Simulation summary

With B2GP-PLYP-D3(BJ)//ωB97X-D3(BJ), we obtain for the gas-phase dissociative ionization e⁻ + Si(NMe2)3 → Si(NMe2)2 + NMe2⁺ (rearranged) + 2 e⁻ (remark: not checked against measurements) a 0 K thermochemical limit for the reaction of 7.76 eV. With r2SCAN meta-GGA, we obtain for an In atom (bonded to 6 O; 3.13 Å from the defect) at an O vacancy holding one H (charge -1; as H on metal; the missing O was bonded to 1 In and 3 Zn; nearest metals In at 1.5 Å, Zn at 1.8 Å, Zn at 1.9 Å, Zn at 2.2 Å and In at 3.3 Å) in indium zinc oxide (amorphous, 1 In per 3 Zn) (remark: not checked against measurements; a learned potential made the glass; it may ionize in a larger cell; metals trap two of the electrons, and in HSE06 such forms are almost never as stable as charge +1; without the cell's charged background, about 0.2 eV higher per unit of positive charge; with the core hole its sign may differ) a ΔE$_{B}$(In 1s, initial state) with respect to the pristine-film In average of -0.02 eV and an In 1s binding energy shift without final-state effects, relative to the same atom in the absence of the defect of 0.01 eV. With r²SCAN+rVV10 with HSE06 band edges, we obtain for Ni incorporated on the Cd sublattice in wurtzite CdSe (P6$_{3}$mc, No. 186) (in the growth that favours it most, with chemical potentials relative to the elements of 0 eV for Ni and -0.7 eV for Cd) (remark: the defect may not keep this charge in a larger cell; not checked against measurements) a defect formation energy at the valence band maximum (q = +2) of 1.22 eV. Calculations on the dissociation of adsorbed CH$_{3}$OH to adsorbed CH$_{2}$OH and H on Ir(111) with 3.1 preadsorbed acetylacetonate ligands per nm² (1.61 nm² cell, acac: acetylacetonate) with r²SCAN+rVV10//rev-vdW-DF2 (remark: the same calculation in rev-vdW-DF2 missed its lab check on clean surfaces' barriers; the layer has a lower arrangement that the search missed; the search may have missed a lower arrangement of the layer; it binds differently on the clean surface; the clean surface's cell may differ in width) yield a transition-state destabilisation relative to the clean surface, both energies referenced to the gas (positive = less stable) of 0.81 eV.